## trigonal Cu2Al3 (P-3m1), Al excess of 0.2 at.%
r2SCAN + dilute-defect thermodynamics results
remark: this method missed its lab check on diffusion in compounds
c-axis effective activation energy for diffusion mediated by Al vacancies at 300 °C, E_f + Em: 1.39 eV
Q_eff (Al interstitial, ∥ c, 300 °C), formation plus migration: 2.09 eV

## amorphous SiO2 with a surface OH density of 4.1 nm⁻², band of the torsion of CH3 bonded to C (mixed with the skeletal bend at Hf bonded to three N and O; 2 modes per cell) at the reacting site after the step O-H* + Hf(NEtMe)4 → O-Hf(NEtMe)3* + HNEtMe, in-plane cell area of 1.5 nm²
r2SCAN+rVV10 results
remark: not checked against measurements; one small patch, and a learned potential made the glass; the product may have lower forms; less sure, as it couples to atoms that were held
absolute IR intensity A per cell (E-field perpendicular to the surface): 3.9 km/mol

## pseudomorphic Ti film on Mg(0001)
rev-vdW-DF2 results
remark: the same calculation in r2SCAN+rVV10 missed its lab check on wetting; a layer relaxed to another structure in this method
ΔE per atom for adding monolayer 3 from unstrained bulk metal: 0.28 eV

## the reaction CH3C(O)CC(CH3)O* + O* → CH3C(O)CC(CH2)O* + OH* on Ir(211)
harmonic transition-state theory on RPBE//rev-vdW-DF2 results
base-10 logarithm of the per-site forward rate constant in s⁻¹ at 200 °C and unit coverages: -6.7
base-10 logarithm of the per-site forward rate constant in s⁻¹ at 300 °C and unit coverages: -3.4
base-10 logarithm of the per-site forward rate constant in s⁻¹ at 400 °C and unit coverages: -1.1
300 °C reverse rate constant per site at unit coverages, log10(k/s⁻¹): 4.5

## SiH3CH3(ads) → CH3(ads) + SiH3(ads) on C54-phase TiSi2(111) with Si termination
harmonic transition-state theory on r2SCAN+rVV10//rev-vdW-DF2 results
remark: the same calculation in rev-vdW-DF2 missed its lab check on barriers
log10(kf/s⁻¹) at 200 °C: 3.3
log10(kf/s⁻¹) at 300 °C: 4.8
log10(kf/s⁻¹) at 400 °C: 5.8
300 °C reverse rate constant per site at unit coverages, log10(k/s⁻¹): 5.7
log10 of the probability of reaction per surface impingement from the gas at 300 °C: -7.2

## YAG (Y3Al5O12) (Ia-3d), Zr dopant on an Al site, 16a site, 6-fold coordinated by O, average neighbour distance 1.92 Å, at the chemical potentials giving the lowest formation energy, μ_Zr = -0.78 eV and μ_Al = -0.53 eV referenced to the elements
r2SCAN with HSE06 band edges + a polaron self-interaction correction results
remark: not checked against measurements
E_form at the VBM (q = 0): 1.32 eV

## amorphous HfO2 with 6.7 OH per nm², (cyclopentadienyl)trimethoxohafnium adsorbed, 1.19 nm² cell, gas at 10 Pa
transition-state theory on ωB97M-V//r2SCAN+rVV10 results
remark: not checked against measurements; one patch of a glass that a learned potential made
log10(θ) at adsorption-desorption equilibrium for the intact molecule, 250 °C, reactions ignored: 0.0

## isolated neutral La–Au diatomic system, lowest potential curve found, separated-atom asymptote set to zero
scalar-relativistic MP2 results
remark: not checked against measurements
interatomic potential at 0.45 Å: 6499.3 eV
interatomic potential at 0.5 Å: 4703.9 eV
interatomic potential at 0.6 Å: 2605.4 eV
interatomic potential at 0.7 Å: 1496.3 eV
interatomic potential at 0.8 Å: 904.3 eV
interatomic potential at 0.9 Å: 558.3 eV

## C (Fd-3m), Te on C's site, charge +2, no free-carrier scattering, 1e20 defects/cm³
PBEsol (partly with r2SCAN force constants) + T-matrix and Boltzmann transport results
remark: the same calculation in r2SCAN missed its lab check on dopants that give free carriers; from a small supercell, whose images affect the defect strongly
lattice thermal conductivity κL at 300 K for a boundary mean free path of 20 nm: 63.4 W/(m·K)
lattice thermal conductivity κL at 300 K for a boundary mean free path of 100 nm: 167 W/(m·K)
lattice thermal conductivity κL at 300 K for a boundary mean free path of 1000 nm: 297 W/(m·K)

## parallel bilayer of ZrS2 on H-MoTe2 in AbA AbC stacking, registry given bottom first, anions in caps, strained to a shared lattice constant a
HSE06-D3(BJ) on r2SCAN+rVV10 geometries results
remark: not checked against measurements
ΔV (top vacuum − bottom vacuum): -237.9 mV

## molecular N2 interstitial defect in low-density a-InGaZnO4 (5.24 g/cc), EF = E_CBM, with respect to N2(g), site bordering a void, geometry at charge 0: N2 molecule, both N atoms without metal bonds
HISS results
remark: a learned potential made the glass; not checked against measurements; without dispersion; one site in one model
formation energy of the defect in the 0 charge state: 0.34 eV

## anatase TiO2 with 2 Ge for Ti in 8 formula units, one quasi-random cell, stress-free, space group C2/m, the ideal anatase cell's axes a ≤ b, single domain at 0 K and fixed strain
r2SCAN+rVV10 with PBEsol's Born charges and ε∞ results
remark: this method missed its lab check
average static dielectric constant: 30.2
total (electronic + ionic) dielectric constant along a: 33.2
total (electronic + ionic) dielectric constant along b: 35.2
static dielectric constant along c: 22.0

## [InCl3(H2O)3](aq), distorted octahedron, spin multiplicity 1
B3LYP-D4/C-PCM with no outer waters results
indium–chlorine bond length: 2.459 Å
shortest indium–water bond length: 2.318 Å
length of the longest indium–water bond: 2.323 Å

## Si-N bond breaking by 2 HF (aqueous, Si3N4 cluster model Si(OH)3-NHSiH3), associative route in 1 M pre-associated etchant with 3 extra explicit solvent waters
ωB97M-V/SMD//B3LYP-D4 results
remark: this method missed its lab check; ωB97M-V's Si-N barriers are far below those from measured etch rates
Gibbs free energy of activation ΔG‡ at 25 °C for the greatest climb from the reactants or any previously reached minimum: 32.3 kJ/mol
log10(k_Eyring/s⁻¹) per bond at 25 °C with 1 mol/L pre-associated etchant: 7.1

## amorphous TiO2 with 4.1 OH per nm², H2 adsorbed on a full inhibitor layer of 3-hexyne (bound by hexyne + H* → C6H11*; 2.7 per nm²), 1.46 nm² cell, gas at 10 Pa
transition-state theory on r2SCAN+rVV10 results
remark: this method missed its lab check on layers' densities and losses; one patch of a glass that a learned potential made
log10(θ) at adsorption-desorption equilibrium for the intact molecule, 250 °C, reactions ignored: -7.8

## the reaction NH* + O* → OH* + N* on Mo(110)
rev-vdW-DF2 results
remark: this method missed its lab check
activation barrier with respect to the separately adsorbed reactants: 1.59 eV

## bare RuAl (110) substrate, Cl atom (bonded to S, and to Ru of the surface) of intact adsorbed SOCl2, surface coverage 1.00 nm⁻²
PBEsol ΔSCF on r2SCAN+rVV10 geometries results
remark: its lab check passed, but had no case like this; partly dissociated, with a bond stretched by over 18%; at best metastable, as a reacted form is lower
chlorine 2p3/2 electron binding energy below the Fermi level after calibration against a single experimental peak: 198.13 eV

## a-MoO3 with 4.1 OH/nm² (Mo native oxide model), ethanol adsorbed, A = 1.46 nm² per cell
optB88-vdW//r2SCAN+rVV10 results
remark: not checked against measurements; one patch of a glass that a learned potential made
molecular adsorption energy (negative if bound): -1.20 eV

## gas-phase dissociative ionization e⁻ + SnMe3(tBu) → SnMe2(tBu)⁺ + CH3 + 2 e⁻
PBE0-D3(BJ)//ωB97X-D3(BJ) results
remark: not checked against measurements
thermochemical reaction threshold ΔE(0 K): 9.01 eV

## substrate-free Hf0.5Zr0.5O2 film 8 cation layers thick, cut parallel to the (110) plane of the monoclinic P21/c crystal, layered Hf/Zr ordering, 3 adsorbed H2O per face, 38 Å² surface cell
r2SCAN+rVV10 results
remark: not checked against measurements; sensitive to the arrangement of H
absolute vacuum-level difference between the two surfaces: 0.11 eV
IE shift vs. bare film (from bulk Ev, avg. of both faces): 0.04 eV

## amorphous In-Ga-Zn-O (In:Ga:Zn = 1:3:2), O atom (bonded to 1 In, 1 Ga and 1 Zn; 2.92 Å from the defect) at an O vacancy holding two H (charge +2; as one H on metal and a hydroxyl; the missing O was bonded to 2 In, 1 Ga and 1 Zn; nearest metals Ga at 1.7 Å, In at 2.2 Å, Zn at 2.6 Å, In at 2.7 Å and Ga at 3.7 Å)
HSE06 on r2SCAN geometries results
remark: such values missed their lab check; a learned potential made the glass
¹⁷O quadrupolar coupling constant C_Q: 5.09 MHz

## gas-phase reaction SiCl2(AsH3) → SiCl2 + AsH3
a collision-limit estimate on ωB97M-V//PBE0-D3(BJ) results
remark: not checked against measurements; at the collision or kT/h limit
common logarithm of an upper bound on the high-pressure-limit rate constant in s⁻¹ at 200 °C: 13.0

## hexagonal Co (P6_3/mmc), (0001) cleavage with Li replacing Co atoms at the fracture plane, Γ_Li = 4.78 nm⁻² (1 per 4 primitive 2D cells), cell charge q = 0, cleaved between atomic planes spaced by 1.98 Å
r2SCAN on rescaled PBEsol geometries results
remark: not checked against measurements
change in rigid work of separation per Li atom relative to the pure crystal: -0.42 eV
ideal cleavage strength (rigid separation, estimated at the opening where the PBEsol stress peaks): 31.0 GPa
relative change in maximum cleavage stress compared with the pristine crystal, estimated at the PBEsol peak-stress separation: -10.7 %

## wurtzite GaN (P63mc), interstitial H, charge +1
HSE06 results
remark: rough, as an atom is too loosely held to be harmonic
spring constant for stretching between hydrogen and the closest nitrogen atom: 42.8 eV/Å²
spring constant for stretching between hydrogen and the closest gallium atom: 1.9 eV/Å²
H–Ga stretching force constant for the 2nd to 4th nearest Ga atoms: 1.3 eV/Å²

## amorphous Si3N4 with 4.3×10¹⁴ cm⁻² NH2 and 4.3×10¹⁴ cm⁻² NH, reaction Ru(tmm)(CO)3 → Ru(tmm)(CO)2* + CO (Ru(tmm)(CO)3 = tricarbonyl(trimethylenemethane)ruthenium) at a full inhibitor layer of butylamine (bound by BuNH2 → C4H11N*; 1.7 per nm²), 1.16 nm² surface unit cell, gas-phase pressure of 10 Pa
transition-state theory on HSE06-D3(BJ)//r2SCAN+rVV10 results
remark: not checked against measurements; an unconfirmed saddle; its edge-sharing tetrahedra may be unusually reactive; one patch of a glass that a learned potential made; the reference layer relaxed to a lower form; the slab has a lower form; with estimated vibrations
log₁₀ of the net reaction rate per surface site (s⁻¹) at 150 °C, side reactions ignored: -14.5
log₁₀ of the net reaction rate per surface site (s⁻¹) at 250 °C, side reactions ignored: -11.8
log₁₀ of the net reaction rate per surface site (s⁻¹) at 350 °C, side reactions ignored: -9.9

## gas-phase ion-pair formation e⁻ + Si(NMe2)(OMe) → Si(NMe2)⁺ + OCH3⁻ + e⁻
PBE0-D3(BJ)//ωB97X-D3(BJ) results
remark: not checked against measurements
thermochemical reaction threshold ΔE(0 K): 9.48 eV

## gas-phase abstraction TS connecting the reactants GeH4 + CH3 to the products GeH3 + CH4, doublet PES
ωB97X-D3(BJ) results
imaginary frequency magnitude: 631 1/cm
Hirshfeld fragment charge (first reactant): -0.01 e
net unpaired spin population on the atoms from the first reactant: 0.29

## gas-phase reaction ReCp(CO)2(PF3) → ReCp(CO)(PF3) + CO
ωB97M(2)//PBE0-D3(BJ) results
remark: not checked against measurements
BDE at 298 K: 295.0 kJ/mol

## substitutional N at the O site in a-InGaZnO with In:Ga:Zn = 2:1:1, on a threefold O site with Ga (1.86, 1.90 Å) and In (2.05 Å) neighbors in the defect-free host, Fermi energy at the conduction band edge, with respect to ½N2 and ½O2
DD-PBE0 results
remark: a learned potential made the glass; not checked against measurements, and a related check on crystals missed; one site in one model
formation energy of the defect in the +1 charge state: 5.91 eV
formation energy of the defect in the -1 charge state: 3.78 eV

## diamond cubic Si (Fd-3m), Fe on Si's site, charge 0, spin 2, about Cs symmetry, nucleus: Si with 4 Si at 2.34 to 2.36 Å, 3.87 Å from the atom with the most spin, mean of 2 alike
PBEsol on HSE06 geometries results
remark: not a gapped ground state in this method
site spin magnetisation (Voronoi-cell integration): 0.032 electrons

## polar orthorhombic (space group No. 29) ZrO2 co-substituted with Y (6.25% of cation sites) and Ce (3.12% of cation sites) plus compensating O-site vacancies (1.56% of O sites), σ = 0, Zr29Y2CeO63 SQS (one configuration), homogeneous P reversal through P4_2/nmc
HSE06 on r2SCAN+rVV10 geometries results
calculated VBM–CBM gap (at the transition state): 3.88 eV

## aqueous cleavage of the Ge-Si bond of Ge(OSiH3)2(SiH3)-SiH3 (a cluster model of SiGe under its native oxide) by F⁻, 3 extra explicit H2O, [etchant] = 1 M, associative pathway
PBE0-D3(BJ)/SMD//B3LYP-D4 results
remark: this method missed its lab check; B3LYP-D4 and ωB97M-V disagree, so the saddle may be misplaced; ωB97M-V's barriers for Ge and SiGe are far above those from measured etch rates
Gibbs free energy of activation ΔG‡ at 25 °C for the greatest climb from the reactants or any previously reached minimum: 141.0 kJ/mol
common logarithm of the transition-state theory (TST) rate per bond per second in 1 molar etchant at 25 °C: -11.9